Computed values

DFT (r2SCAN) predicts that the Pd adatom on a Fe2P-type Pd2Si(0001) surface terminated by both Pd and Si atoms (ideal cut, lowest-energy termination) (remark: not checked against measurements; the vibrations may not be converged with the k-points; the crystal distorts easily, so it may depend on the cell; may be far off, as the crystal is nearly unstable) has a ν_HTST of 1.5 THz. DFT (r2SCAN) predicts that the Sc adatom on the Al/Sc-terminated (211) surface of Cu3Au-type Al3Sc (ideal cut, lowest-energy termination) (remark: not checked against measurements; a lower path may exist; uses lower magnetic states in which it wasn't relaxed) has an attempt frequency ν_0 (Vineyard) across [01-1] of 70 THz and a magnitude of the imaginary frequency at the saddle point, across [01-1] of 2.1 THz. DFT (r2SCAN) gives the Si adatom on the Si-terminated (021) surface of C49 ZrSi2 (ideal cut) (remark: not checked against measurements; another, rearranged cut of this plane is lower; this ideal face wouldn't be stable in equilibrium) a jump attempt frequency along [100] in Vineyard's harmonic transition state theory of 12 THz and a size of the imaginary frequency along the reaction coordinate at the transition state, migration along [100] of 2.3 THz. DFT (r2SCAN) gives the Mo adatom on bcc Mo(321) (ideal cut) (remark: not checked against measurements) an attempt frequency ν_0 (Vineyard) across [-111] of 5.0 THz and a magnitude of the imaginary frequency at the saddle point, across [-111] of 1.5 THz. DFT (r2SCAN) predicts that the Mo vacancy on Mo/Si-terminated A15 Mo3Si(100) (ideal cut, lowest-energy termination) (remark: not checked against measurements) has a Vineyard attempt frequency (along the faster of two perpendicular surface axes) of 120 THz and a magnitude of the saddle's imaginary frequency (along the faster of two perpendicular surface axes) of 3.2 THz. DFT (r2SCAN) gives the aluminum vacancy on the Al/Ni-terminated (110) face of NiAl in the CsCl structure (ideal cut) (remark: not checked against measurements) a jump attempt frequency along [001] in Vineyard's harmonic transition state theory of 18 THz and a size of the imaginary frequency along the reaction coordinate at the transition state, migration along [001] of 3.9 THz. DFT (r2SCAN) gives the Ta adatom on Si/Ta-terminated CuAl2-type Ta2Si(110) (ideal cut, lowest-energy termination) (remark: not checked against measurements; its lowest form is Ta on Si's site plus Si adatom; this ideal face wouldn't be stable in equilibrium) an attempt frequency ν_0 (Vineyard) across [001] of 40 THz and a magnitude of the imaginary frequency at the saddle point, across [001] of 1.9 THz. DFT (r2SCAN) predicts that the Ru vacancy on Ru/Si-terminated Pnma Ru2Si(010) (ideal cut) (remark: not checked against measurements; a lower path may exist; may include the magnetism of the slab's underside; uses lower magnetic states in which it wasn't relaxed; this ideal face wouldn't be stable in equilibrium) has an attempt frequency ν_0 (Vineyard) across [100] of 53 THz and a magnitude of the imaginary frequency at the saddle point, across [100] of 2.0 THz. DFT (r2SCAN) predicts that the Al vacancy on Al-terminated D022 Al3Nb(110) (ideal cut, lowest-energy termination) (remark: not checked against measurements) has an attempt frequency ν_0 (Vineyard) across [-110] of 17 THz and a magnitude of the imaginary frequency at the saddle point, across [-110] of 2.5 THz. DFT (r2SCAN) predicts that the aluminum vacancy defect on the (210)-oriented surface of CsCl-type RhAl terminated by Al atoms (ideal cut, lowest-energy termination) (remark: not checked against measurements) has a jump attempt frequency along [001] in Vineyard's harmonic transition state theory of 15 THz and a size of the imaginary frequency along the reaction coordinate at the transition state, migration along [001] of 3.8 THz. DFT (r2SCAN) gives the Al adatom on Al-terminated D023 Al3Zr(001) (ideal cut, lowest-energy termination) (remark: not checked against measurements; this ideal face wouldn't be stable in equilibrium) a ν_HTST of 1.3 THz and a magnitude of the imaginary frequency at the saddle point of 0.5 THz. DFT (r2SCAN) gives the Cu adatom on Al/Cu-terminated D513 Cu2Al3(10-10) (ideal cut, lowest-energy termination) (remark: not checked against measurements; its lowest form is Cu on Al's site plus Al adatom; a lower form of the defect may exist; this ideal face wouldn't be stable in equilibrium) a jump attempt frequency along [010] in Vineyard's harmonic transition state theory of 3.6 THz and a size of the imaginary frequency along the reaction coordinate at the transition state, migration along [010] of 0.9 THz. DFT (r2SCAN) predicts that the Co adatom on Si-terminated fluorite CoSi2(311) (ideal cut, lowest-energy termination) (remark: not checked against measurements; its lowest form is Si vacancy plus Si adatom plus Co adatom; the vibrations may not be converged with the k-points; the vibrations' electronic state is unsure; this ideal face wouldn't be stable in equilibrium) has a jump attempt frequency along [0-11] in Vineyard's harmonic transition state theory of 27 THz. DFT (r2SCAN) gives the Rh adatom on a MnP-type RhSi(010) surface terminated by both Rh and Si atoms (ideal cut) (remark: not checked against measurements; a lower path may exist) an attempt frequency ν_0 (Vineyard) across [100] of 59 THz and a magnitude of the imaginary frequency at the saddle point, across [100] of 2.8 THz. DFT (r2SCAN) gives the Si adatom on Si-terminated fluorite NiSi2(311) (ideal cut, lowest-energy termination) (remark: not checked against measurements; a lower path may exist; this ideal face wouldn't be stable in equilibrium) a jump attempt frequency along [0-11] in Vineyard's harmonic transition state theory of 31 THz and a size of the imaginary frequency along the reaction coordinate at the transition state, migration along [0-11] of 1.8 THz. DFT (r2SCAN) predicts that the Al adatom on the Al-terminated D0_22 Al3Hf(112) surface (top atoms shifted to the lowest form found in the cut's own cell) (remark: not checked against measurements; uses lower magnetic states in which it wasn't relaxed) has an attempt frequency ν_0 (Vineyard) across [11-1] of 14 THz and a magnitude of the imaginary frequency at the saddle point, across [11-1] of 1.8 THz.